Computed values

unsupported (100) nanosheet comprising 8 cationic layers of antipolar Pbca-ZrO2, indexed on a 10.1 × 5.3 × 5.1 Å cell, bare; PBEsol on r2SCAN+rVV10 geometries (remark: not checked against measurements); γ_surf (mean of both faces): 1.73 J/m^2; energy above the bulk monoclinic (P21/c) polymorph: 401.4 meV per cation; energy of the parent bulk crystal relative to the bulk monoclinic (P21/c) phase: 41.0 meV per cation; absolute electrostatic potential energy difference between the vacuum regions on either side of the slab: 0.00 eV
freestanding (011)-oriented HfO2 thin film 8 cation layers thick, cut from the ferroelectric orthorhombic Pca2_1 phase, polar axis c, with 1 × (O replaced by N on the positive face and H⁺ added on the negative face) per 37 Å² cell; LDA on r2SCAN+rVV10 geometries (remark: not checked against measurements); γ_surf (mean of both faces, relative to the crystal and free NH3 and H2O at 0 K): 2.02 J/m^2; energy above the monoclinic bulk (space group P21/c), with NH3 and H2O referenced to the free molecules at 0 K: 634.8 meV per cation; energy of the parent bulk crystal relative to the bulk monoclinic (P21/c) phase: 48.6 meV per cation